DFT results

According to TASK, interstitial H near the interface of Al2O3 on In-terminated InP(001) (0.5 Å into the amorphous Al2O3 from interface 2, the lower cation-terminated (001) face of InP against Al2O3, bonded to 1 O at charge +1) (remark: one site in one model; shallow levels aren't counted; includes a wider rearrangement of the stack) has an equilibrium defect charge state across the full band gap of InP of 1 e.